## orthorhombic platinum nickel germanide (PtNiGe2) in Pmc21, (010)-oriented surface, 18.2 Å thick layer
PBE results
mean nearest-neighbour distance: 2.423 angstrom
slab thickness between the outermost nuclei: 16.75 angstrom
smallest interatomic separation: 2.392 angstrom

## (010)-oriented monoclinic ordered GaAs0.25Sb0.75 surface in Cm, 10.6 Å thick layer
r2SCAN results
electron affinity χ: 4.0 eV

## (010)-oriented monoclinic ordered SnS0.5Te0.5 surface in Cm, 8.5 Å thick layer
LDA results
IP: 4.6 eV

## (11-20)-oriented trigonal ordered Mg0.5Cd0.5S surface in P3m1, 8.2 Å thick layer
LDA results
IP: 6.4 eV